DFT results

coherent Si0.5Ge0.5/Si(001) heterostructure with Si0.5Ge0.5 strained to the substrate, Ge atom (bonded to 2 Si at 2.41 to 2.49 Å and 1 Ge at 2.47 Å; 2.0 Å from the defect's centre; 6.2 Å into the Si0.5Ge0.5 from the interface) at a Ge vacancy (charge -1; spin moment 1 μB; 4.9 Å into the Si0.5Ge0.5 from the interface) in a stack | PBEsol ΔSCF on HSE06 geometries (remark: atoms' shifts narrowly missed their lab check; one small model of the interface) | Ge 2p ΔBE, initial-state part (with defect minus without, same atom) -0.52 eV | Ge 2p chemical shift due to final-state effects, relative to the same atom in the defect-free system -0.20 eV